Computed values

Calculations on a carbon-for-nitrogen substitution paired with a hydrogen interstitial defect in boron nitride (F$\bar{4}$3m, #216) (Cs geometry, charge q = 0) with DFT (r2SCAN) yield a bond length H-C (at the defect) of 1.070 Å and a net spin moment of 0 μB.
Calculations on V migration by the vacancy mechanism in Ti2AlC (P63/mmc) (starting from V on Al's site and a vacancy of Al, whose lowest pair has V moved to Ti's site) with PBEsol on r²SCAN geometries (remark: not checked against measurements; an upper bound; activation energies built on it missed their lab check) yield a migration barrier (within the (001) plane) of 1.36 eV and a top of the highest hop in which the guest moves (above the lowest guest-vacancy pair) of 1.12 eV.
With hybrid DFT (HSE06), we obtain for a phosphorus-for-silicon substitution in β-silicon nitride (P6$_{3}$/m, #176) (remark: a charge may not be stable; the carriers may be the host's own; this method missed its lab check) a lowest stable charge of -5 e.
Calculations on a germanium-for-gallium substitution paired with a manganese-for-gallium substitution in wurtzite gallium nitride (minimum-energy configuration at every charge state) with hybrid DFT (HSE06) (remark: the pair may not be bound; not checked against measurements) yield a change in formation energy at a hydrostatic volume change of -1.5% (charge +2, Fermi level at the valence band top) of -9 meV, a change in formation energy at a hydrostatic volume change of +1.5% (charge +2, Fermi level at the valence band top) of 8 meV, a change in formation energy at -2% biaxial strain in the (001) plane (charge +2, Fermi level at the valence band top) of 177 meV, a change in formation energy at +2% biaxial strain in the (001) plane (charge +2, Fermi level at the valence band top) of 86 meV, a change in formation energy at -1% strain under uniaxial stress along [100] in the most favourable orientation (charge +2, Fermi level at the valence band top) of 70 meV and a change in formation energy at +1% strain under uniaxial stress along [100] in the most favourable orientation (charge +2, Fermi level at the valence band top) of 4 meV.
Calculations on the band of the antisymmetric Hf-O stretch of OH bonded to Hf (mixed with the bend of OH bonded to Hf; the higher in wavenumber of 2 such; one mode per cell) at the reacting site before the step O-H* + O-Hf(OH)3* → (O)2Hf(OH)2* + H2O (earlier: HfCl4 binds at O-H and loses Cl as HCl, then H2O replaces the grafted group's Cl with OH, releasing HCl (three times)) on α-Al$_{2}$O$_{3}$(0001) (hydroxylated, bridging OH: 15.3 nm⁻²) (simulation cell of 1.4 nm²) with r²SCAN+rVV10 (remark: not checked against measurements) yield an infrared intensity (per cell, field normal to the surface) of 0.3 km/mol.
With harmonic transition-state theory on rev-vdW-DF2, we obtain for the loss of one H atom from adsorbed CH$_{3}$OH to the Ru(10$\bar{1}$5) surface, leaving CH$_{2}$OH* and H*, at a CO precoverage of 8.9 per nm² (A = 1.35 nm²) (remark: this method missed its lab check on clean surfaces' barriers; the barrier may be too high, as the path starts above the reactants' lowest state; the layer rearranges into a higher form than its reference, and a lower one may exist; the search may have missed a lower arrangement of the layer) a log10 of the forward rate constant in s⁻¹ (200 °C) of 5.9, a log10 of the forward rate constant in s⁻¹ (300 °C) of 7.1, a log10 of the forward rate constant in s⁻¹ (400 °C) of 7.9 and a log10 of the backward rate constant in s⁻¹ (300 °C, per site at unit coverages) of 7.5.
Calculations on B trapped at a vacancy of Ti in Ti2N (P42/mnm) (B next to 1 N) with DFT (r2SCAN) yield a shortest B-N distance of 1.54 Å and a distance of B from the nearest ideal Ti site (a vacated one) of 1.31 Å.
Calculations on a substitutional germanium impurity paired with a carbon interstitial defect in silicon-I (overall spin moment 0 μB when the defect charge is 0, 1 μB when it is -1) with HISS (remark: this method missed its lab check) yield a transition level above valence band (0/-1) of 1.26 eV and a transition level below conduction band (0/-1) of 0.16 eV.
With DFT (PBEsol), we obtain for migration of the silver interstitial in rhombohedral perovskite lanthanum aluminate (path: the lowest for long-range travel, charge +2) (remark: rough, as the host's stress is far from linear; the supercell may bias an open shell's anisotropy; depends on the cell's size; not checked against measurements) a slope of the migration barrier with tensile biaxial strain in the (001) plane of -69 meV/%, a slope of the migration barrier with tensile strain under uniaxial stress along [100] (minimum over orientations) of -107 meV/% and a slope of the migration barrier with tensile strain under uniaxial stress along [100] (maximum over orientations) of 105 meV/%.
Calculations on a chlorine-for-oxygen substitution paired with a nitrogen-for-oxygen substitution in baddeleyite (zirconia) (charge +1, spin 1/2, on the O site with 3 Zr at a mean 2.09 Å and the O site with 3 Zr at a mean 2.09 Å, about C1 symmetry, nucleus: O with 3 Zr at 2.10 to 2.13 Å, 2.72 Å from the atom with the most spin) with r²SCAN on HSE06 geometries (remark: this charge is never the stable one; in a test radical the isotropic part was over 25% off the all-electron value) yield an isotropic ¹⁷O hyperfine coupling a of -20.3 MHz and an axial ¹⁷O hyperfine coupling b (A∥ = a + 2b) of -7.07 MHz.
Calculations on decohesion at a (100) layer of fluorine atoms substituting for nitrogen in titanium nitride (Fm$\bar{3}$m, #225) (F at 2.79 atoms per nm² = 1 per 4 primitive cells of the plane, no net charge, fracture between atomic planes spaced 2.12 Å, Ti+N-terminated on both sides) with DFT (r2SCAN) (remark: not checked against measurements) yield a change in the relaxed work of separation per F atom (its segregation energy from the crystal to the new surface, negative if it embrittles) of -0.81 eV, a relative change in the relaxed work of separation (from the pure crystal's) of -12.2 % and a relaxed work of separation (both faces together) of 2.60 J/m².
With RPBE on rescaled r²SCAN geometries, we obtain for an isolated [100] wire in vacuum, 1.3 nm in diameter, of hafnium disilicide (Cmcm, #63) (30 atoms per unit cell, composition Hf$_{10}$Si$_{20}$, T = 300 K, transport along the wire axis) (remark: not checked against measurements; partly reconstructed from the ideal cut) a ballistic conductance (Fermi level shifted by -0.2 eV) of 3.69 G₀, a ballistic conductance (Fermi level shifted by -0.1 eV) of 2.65 G₀, a ballistic conductance (Fermi level shifted by +0.1 eV) of 6.02 G₀ and a ballistic conductance (Fermi level shifted by +0.2 eV) of 5.93 G₀.
With optB88-vdW//rev-vdW-DF2, we obtain for the reaction Rh(C2H4)2(acac)* → Rh(CH3C(O)CHC(CH2)O)(C2H4)2* + H* on Rh(111) precovered with 10.2 O per nm² (1.57 nm² cell, acac: acetylacetonate) (remark: the same calculation in rev-vdW-DF2 missed its lab check on clean surfaces' barriers; any barrier to entering the layer is left out) an energy of the transition state relative to the gas-phase reactant of -0.49 eV.
With rev-vdW-DF2 + harmonic transition-state theory, we obtain for migration of the P atom from a deeper site toward the Si-terminated (011) surface of IrSi (b < a < c setting, 1.3 P/nm², from the most stable site 2.15–4.3 Å deep to the most stable site within 2.15 Å of the surface) (remark: not checked against measurements; a whole plane shifted sideways, so it may depend on the slab's size; the saddle leads to a state with a displaced host atom) a log10 of the rate constant in s⁻¹ (200 °C) of 4.3, a log10 of the rate constant in s⁻¹ (300 °C) of 5.8 and a log10 of the rate constant in s⁻¹ (400 °C) of 6.9.
With HSE06-D3(BJ)//r²SCAN+rVV10, we obtain for the reaction As(CH3)3(g) → As(CH3)2* + CH3* (dissociative adsorption) at the two atoms of one dimer (bare As and bare As) on β phase of the clean GaAs(001)-c(4×4) surface (dimer located midway along its block, lateral cell area 1.28 nm²) (remark: r2SCAN+rVV10 missed its lab check on barriers; the saddle covers only part of the step; the saddle may be that of another motion) an activation barrier (from the adsorbed state) of 2.84 eV and a transition-state energy (relative to the separated reactants) of 2.04 eV.
Calculations on Al at the Sn site of monolayer SnS in its puckered, phosphorene-type phase (free-standing) with dielectric-dependent range-separated hybrid r²SCAN yield a most stable charge with Fermi level in mid gap of 1 e, a highest stable charge of 1 e and a lowest stable charge of -1 e.
Calculations on an O atom (of a hydroxyl; neighbours Zn at 2.18 Å (which has 5 O), In at 2.24 Å (5 O), In at 2.25 Å (5 O); H at 0.986 Å; 0.99 Å from the defect) at interstitial H (charge +1; as a hydroxyl; nearest metals Zn at 2.3 Å, Zn at 2.3 Å, Zn at 2.6 Å, In at 2.6 Å and In at 2.8 Å) in amorphous In-Zn oxide (In:Zn = 1:1) (1 eV broadening, energy scale calibrated to ZnO's measured peak) with r²SCAN with half a core hole (remark: not checked against measurements; a learned potential made the glass) yield a peak cross-section of the O K-edge absorption (1st of 2 peaks) of 0.61 Mb and a peak cross-section of the O K-edge absorption (2nd of 2 peaks) of 1.43 Mb.
Calculations on an ordered alloy with magnesium at a site fraction x = 1/8 on the indium sublattice of indium phosphide (F$\bar{4}$3m, #216) (F$\bar{4}$3m In$_{7}$MgP$_{8}$ cell, zero net charge, (111)[11$\bar{2}$] shear deformation with all other strains free to relax) with DFT (r2SCAN) yield a strain energy (at 38.5% shear strain) of 165.3 meV/atom, a strain energy (at 40.2% shear strain) of 176.3 meV/atom and a strain energy (at 42% shear strain) of 186.8 meV/atom.
Calculations on Al-vacancy defect near the interface of an amorphous Al$_{2}$O$_{3}$ film on amorphous InGaZnO$_{4}$ (1.8 Å into the a-Al$_{2}$O$_{3}$ from interface 1) with HISS (remark: one site in one model; the same calculation in HSE06 missed its lab check) yield a transition level above valence band of amorphous InGaZnO4 (0/-1) of 1.26 eV.
With DFT (PBEsol), we obtain for randomly placed Al atoms on Si sites in TiSi2 (Fddd) (11.9 per 100 lattice sites, or 18% of the Si sites) a typical distance from Al to the nearest Al of 2.83 Å, a typical distance from Al to the nearest Ti of 2.61 Å, a typical distance from Al to the nearest Si of 2.57 Å, a typical distance from Ti to the nearest Ti of 3.13 Å, a typical distance from Ti to the nearest Si of 2.53 Å and a typical distance from Si to the nearest Si of 2.53 Å.
With rev-vdW-DF2//r²SCAN+rVV10, we obtain for the reaction O-SiH2(NEt2)* + H2O → O-SiH2(OH)* + HNEt2 (co-reactant's ligand exchange; following O-H* + SiH2(NEt2)2 → O-SiH2(NEt2)* + HNEt2; the grafted Si is bonded to one O of the surface) on hydroxylated monoclinic HfO2(-111), with 2.3 terminal OH and 2.3 bridging OH per nm² (1.31 nm² cell) (remark: not checked against measurements; the by-product is still bonded) a reaction energy (from the separated reactants to the adsorbed products, before desorption) of -0.51 eV and a desorption energy of the gaseous product of 0.05 eV.
With DFT (PBEsol), we obtain for the band of the O-H stretch of hydrogen-bonded OH bonded to Hf and Si (one mode per cell) at the reacting site after the step O-Hf(C5H5)(OH)2* + H2O → O-Hf(OH)3* + CpH (earlier: HfCp(NMe2)3 binds at O-H and loses NMe2 as HNMe2, then H2O replaces the grafted group's NMe2 with OH, releasing HNMe2 (twice)) on (101)-oriented alpha-cristobalite SiO$_{2}$ with 4.9 Q3 Si-OH surface sites per nm² (simulation cell of 1.6 nm²) (remark: such values missed their lab check in r2SCAN+rVV10; the product may have lower forms) a harmonic wavenumber of 3110 cm-1.
Calculations on cleavage of Al(CH$_{3}$)$_{2}$Cl* into Al(CH$_{3}$)$_{2}$* + Cl* on a D0₂₃ ZrAl$_{3}$(110) slab terminated by Al with r²SCAN+rVV10//rev-vdW-DF2 (remark: this method puts whole depositions too far uphill) yield a reaction energy (each species adsorbed separately) of 0.04 eV.
With DFT (r2SCAN), we obtain for B trapped at a vacancy of Ti in Ti2CN (I41/amd) (B next to 1 N and 2 C) a vibrational energy ħω of B in the fixed host (lowest of three modes) of 73 meV, a vibrational energy ħω of B in the fixed host (middle of three modes) of 87 meV and a vibrational energy ħω of B in the fixed host (highest of three modes) of 91 meV.